TASK on r2SCAN geometries run on GaP (space group F-43m) doped with 7.7×10²⁰ cm⁻³ Sc occupying 3.12% of the Ga sublattice, periodic neutral impurities, r2SCAN lattice of the undoped host, spin-orbit coupling neglected (remark: not checked against measurements) finished: ΔE_VBM (doped minus undoped, host cores aligned) = -0.065 eV, Bloch spectral weight of the VB edge = 97 %, percentage contribution of scandium to the valence band maximum (VBM) = 3.1 %, conduction-band shift ΔEc relative to the undoped crystal, aligned at the host cores = -0.175 eV, spectral weight PKm(k) of the conduction band edge state = 58 %, CBM weight on Sc = 36 %
LAK on r2SCAN geometries run on InGaZnO4 (R3m) with La on 6.25% of the Zn sites (7.7×10²⁰ cm⁻³), crystal with Ga and Zn in separate layers, periodic array of neutral dopants, at the undoped r2SCAN lattice, no spin-orbit coupling (remark: not checked against measurements) finished: ΔE_VBM (doped minus undoped, host cores aligned) = -0.082 eV, Bloch spectral weight of the VB edge = 86 %, percentage contribution of lanthanum to the valence band maximum (VBM) = 0.1 %, conduction-band shift ΔEc relative to the undoped crystal, aligned at the host cores = 0.032 eV, spectral weight PKm(k) of the conduction band edge state = 96 %, CBM weight on La = 0.4 %
TASK on r2SCAN+rVV10 geometries run on HfS2 (P-3m1) with 1.04% of the S sites occupied by As (3.1×10²⁰ cm⁻³), bulk layered material, ordered neutral dopants, lattice constants fixed at pristine r2SCAN+rVV10 values, SOC neglected (remark: not checked against measurements) finished: ΔE_VBM (doped minus undoped, host cores aligned) = 0.024 eV, Bloch spectral weight of the VB edge = 63 %, percentage contribution of arsenic to the valence band maximum (VBM) = 9.1 %, energy of the minority-spin valence band edge relative to the majority-spin edge = -0.162 eV, conduction-band shift ΔEc relative to the undoped crystal, aligned at the host cores = 0.007 eV, spectral weight PKm(k) of the conduction band edge state = 100 %
HSE06 on r2SCAN geometries run on BAs (F-43m) with Te on 1.56% of the As sites (5.7×10²⁰ cm⁻³), periodic array of neutral dopants, at the undoped r2SCAN lattice, no spin-orbit coupling (remark: not checked against measurements) finished: ΔE_VBM (doped minus undoped, host cores aligned) = -0.027 eV, Bloch spectral weight of the VB edge = 100 %, percentage contribution of tellurium to the valence band maximum (VBM) = 0.9 %, conduction-band shift ΔEc relative to the undoped crystal, aligned at the host cores = -0.072 eV, spectral weight PKm(k) of the conduction band edge state = 99 %, CBM weight on Te = 4.4 %
DFT (r2SCAN) run on AlAs (space group F-43m) doped with 6.8×10²⁰ cm⁻³ S occupying 3.12% of the As sublattice, periodic neutral impurities, r2SCAN lattice of the undoped host, spin-orbit coupling neglected (remark: not checked against measurements) finished: ΔE_VBM (doped minus undoped, host cores aligned) = -0.057 eV, Bloch spectral weight of the VB edge = 97 %, percentage contribution of sulfur to the valence band maximum (VBM) = 0.8 %, conduction-band shift ΔEc relative to the undoped crystal, aligned at the host cores = -0.048 eV, spectral weight PKm(k) of the conduction band edge state = 97 %, CBM weight on S = 3.2 %
TASK on r2SCAN geometries run on C-substituted GaSb (F-43m, Ga-site dopant fraction 6.25%, dopant concentration 1.1×10²¹ cm⁻³), periodic dopant array, charge state q = 0, cell fixed to the undoped r2SCAN+rVV10 lattice, no SOC (remark: not checked against measurements; its carriers are neither clearly free nor bound) finished: ΔE_VBM (doped minus undoped, host cores aligned) = -0.066 eV, Bloch spectral weight of the VB edge = 93 %, percentage contribution of carbon to the valence band maximum (VBM) = 1.4 %
TASK on r2SCAN+rVV10 geometries run on 2H-MoS2 (P63/mmc) with a substitutional Se_S density of 7.7×10²⁰ cm⁻³ (2.08% of the S sublattice), bulk layered material, ordered neutral dopants, lattice constants fixed at pristine r2SCAN+rVV10 values, SOC neglected (remark: not checked against measurements) finished: ΔE_VBM (doped minus undoped, host cores aligned) = -0.001 eV, Bloch spectral weight of the VB edge = 100 %, percentage contribution of selenium to the valence band maximum (VBM) = 0.5 %
LAK on r2SCAN geometries run on MgZnO2 in space group Pmc2₁ with 3.12% Nb substitution on the Zn sublattice, 6.6×10²⁰ cm⁻³, ordered alloy supercell, periodic charge-neutral doping, pristine r2SCAN lattice constants, SOC not included (remark: not checked against measurements) finished: ΔE_VBM (doped minus undoped, host cores aligned) = -0.013 eV, Bloch spectral weight of the VB edge = 92 %, percentage contribution of niobium to the valence band maximum (VBM) = 0.0 %, energy of the minority-spin valence band edge relative to the majority-spin edge = 0.001 eV, conduction-band shift ΔEc relative to the undoped crystal, aligned at the host cores = -0.009 eV, spectral weight PKm(k) of the conduction band edge state = 83 %
TASK on r2SCAN geometries run on Zn2SnO4 (P4122) with a 6.25% W fraction on the Sn sublattice (7.7×10²⁰ cm⁻³), periodic neutral impurities, r2SCAN lattice of the undoped host, spin-orbit coupling neglected (remark: not checked against measurements; dopant states pin the Fermi level, so the carrier count is an estimate) finished: ΔE_VBM (doped minus undoped, host cores aligned) = -0.019 eV, Bloch spectral weight of the VB edge = 98 %, percentage contribution of tungsten to the valence band maximum (VBM) = 0.1 %, energy of the minority-spin valence band edge relative to the majority-spin edge = 0.003 eV, conduction-band shift ΔEc relative to the undoped crystal, aligned at the host cores = 0.054 eV, spectral weight PKm(k) of the conduction band edge state = 70 %
DFT (r2SCAN) run on Zn2SnO4 (P4122) with 12.5% Zr substitution for Sn (1.5×10²¹ cm⁻³), periodic neutral impurities, r2SCAN lattice of the undoped host, spin-orbit coupling neglected (remark: not checked against measurements) finished: ΔE_VBM (doped minus undoped, host cores aligned) = -0.011 eV, Bloch spectral weight of the VB edge = 99 %, percentage contribution of zirconium to the valence band maximum (VBM) = 0.1 %, conduction-band shift ΔEc relative to the undoped crystal, aligned at the host cores = 0.171 eV, spectral weight PKm(k) of the conduction band edge state = 93 %, CBM weight on Zr = 0.7 %